DFT results

## ScCoPdZn (F-43m), Pt atom occupying a Pd lattice site (Pt_Pd), 1 in 8
r2SCAN meta-GGA results
density of electronic states g(E) within roughly 0.4 eV on either side of the Fermi level: 0.462 states/eV per atom

## Zr3V2Ge3 (P63/mcm), neutral Zr interstitial (Zr_i), 32-atom cell
DFT-LDA results
density of electronic states g(E) within roughly 0.4 eV on either side of the Fermi level: 0.652 states/eV per atom

## Ta4Al3 (P6/mmm)
HSE06 hybrid DFT results
density of electronic states g(E) within roughly 0.4 eV on either side of the Fermi level: 0.588 states/eV per atom

## CaAu5GaGe (Imm2)
rev-vdW-DF2 results
density of electronic states g(E) within roughly 0.4 eV on either side of the Fermi level: 0.368 states/eV per atom

## NbWS2Te2 (Cm)
HSE06+D3(BJ) results
density of electronic states g(E) within roughly 0.4 eV on either side of the Fermi level: 0.422 states/eV per atom

## Nb2MoVS8 (P-6m2), Sb atom occupying a S lattice site (Sb_S) (site 1 of 4), 12.5% Sb
DFT-LDA results
density of electronic states g(E) within roughly 0.4 eV on either side of the Fermi level: 0.479 states/eV per atom
net spin magnetization integrated over the cell: 0.000 μB
maximum site-projected spin moment: 0.000 μB
spin polarisation near the Fermi level: -5.55 %

## Rh4SiP (R-3m), Cl substituting for P, 1 in 4
HISS results
density of electronic states g(E) within roughly 0.4 eV on either side of the Fermi level: 0.322 states/eV per atom

## HfMn4Al (F-43m), neutral vacant Mn site (Va_Mn), 24-atom cell
r2SCAN meta-GGA results
remark: doubtful
density of electronic states g(E) within roughly 0.4 eV on either side of the Fermi level: 0.812 states/eV per atom
spin polarisation near the Fermi level: -17.79 %
net spin magnetization integrated over the cell: 16.11 μB
maximum site-projected spin moment: 2.746 μB